{"formula": "WCo2", "sg": "Fd-3m", "xc": "r2SCAN", "N(E) within ~0.2 eV of EF [states/eV per atom]": 0.998, "spin polarization ratio near the Fermi energy [%]": -21.73, "largest atomic spin magnetic moment [μB]": 1.886}
{"formula": "NbPt2Cu", "sg": "Pmmm", "xc": "HSE06", "N(E) within ~0.2 eV of EF [states/eV per atom]": 0.387, "average Fermi velocity [10⁵ m/s]": 7.351, "GH [GPa]": 101.4, "Young's modulus E in the Hill approximation [GPa]": 266.1, "isotropic Poisson ratio (VRH)": 0.312, "longitudinal wave velocity of the polycrystalline aggregate [km/s]": 4.925}